Calculated properties

OH/NH-terminated β-Si3N4(0001) (6.0 OH nm⁻², 6.0 NH nm⁻²), band of the Si-O stretch of OH bonded to Si (mixed with the antisymmetric Si-N stretch of NH bonded to two Si; the lower in wavenumber of 2 such; 6 modes per cell), 1.5 nm² cell by rev-vdW-DF2 (remark: not checked against measurements) → absolute IR intensity A per cell (E-field perpendicular to the surface) 0.0 km/mol
amorphous multicomponent oxide with In, Ga and Zn cations in a mole ratio of 5:1:3, O atom (bonded to 1 In, 1 Ga and 2 Zn at 1.86 to 2.16 Å), defect-free, quenched sample 5 by r²SCAN with semicore states (remark: such values missed their lab check; a learned potential made the glass) → C_Q (e²qQ/h) of ¹⁷O -2.07 MHz